First-principles data

Compound & Space group & Case & Method & Result \\
\hline
Cs₂Mg₂KTlTe₄ & No. 8 & shear strain of +1.5% between the [100] and [010] directions & N12 & harmonic average of the effective mass of holes over crystal directions 0.750 m0 \\
SrCu₄Sn₂ & No. 140 & biaxially strained by +2.4% in the (001) plane & HSE06 & mean atomic volume 20 Å^3/atom \\